Simulation summary

According to r2SCAN+rVV10, a top La atom (originally bonded to 8 Cl) carrying 3 OiPr (the surface has 3 Cl fewer) on LaCl3(10-10) (1.96 nm² cell) has an atomic charge of La from Bader analysis of 2.19 e, a total ligand charge by Bader partitioning of -2.09 e, an outward displacement Δz of the lanthanum atom of 0.04 angstrom, a length of the shortest bond between La and a surface atom of 2.92 angstrom and a number of bonds still linking the La atom to the surface of 5.